Calculated properties

Calculations on Ag$_{4}$MgSc$_{3}$ (P4/mmm) with PBEsol yield a shear modulus G of 32 GPa and a Young's modulus of elasticity of 84 GPa.
With r2SCAN+rVV10, we obtain for Pb3Sb8 (R-3m) a magnetic moment per atom of 0.00 μB/atom.
With HSE06+D3, we obtain for LiSnI3 (Cmc21) a computed band-gap energy of 2.71 eV.
Calculations on SrTl$_{2}$Se$_{2}$ (R-3m) with r²SCAN yield a calculated density of 6.67 g cm⁻³, an energy relative to the most stable decomposition products of 2 meV/atom and an E$_{coh}$ per atom of 3.42 eV/atom.
With phonons at Γ and the response to a field (r2SCAN+U), we obtain for Ag$_{2}$Ca$_{4}$O$_{7}$ (P2$_{1}$/c) a zero-frequency dielectric constant ε(0) given to AMSET of 17.5 and an effective polar optical phonon energy of 45 meV.
With r²SCAN, we obtain for a (11-20)-oriented Zr$_{3}$O surface (R-3c) a surface energy γ of 1.92 J m-2.
With Boltzmann equation in the hybrid HSE06, we obtain for AgHg2InSe4 (Cm) a κ$_{C}$/(κ$_{P}$ + κ$_{C}$) at 300 K (phonon BTE, HSE06) of 20.01 % and a mean phonon Γ/ω (HSE06, 300 K) of 8.0 %.
Calculations on NiCu$_{2}$GeO$_{5}$ (C2/m) with r2SCAN+U yield a calculated density of 5.31 g cm⁻³ and an energy relative to the most stable decomposition products of 44 meV/atom.
With r²SCAN, we obtain for Ba4TiO6 (R-3c) an enthalpy of formation of -3.03 eV/atom.
Calculations on a (001)-oriented MgCu$_{2}$SiSeS$_{3}$ surface (Cm) with r²SCAN yield a surface energy γ of 0.41 J m-2.
With r2SCAN's bands fitted to HSE06's (with spin-orbit coupling), we obtain for InZnAsS (R3m) a band gap used in the calculation (HSE06 with spin-orbit coupling) of 0.77 eV.
Calculations on the (01-2) surface of As2OS2 (P-1) with r2SCAN+D4 (remark: perhaps lowered by a distortion) yield a surface energy γ of 0.22 J m-2.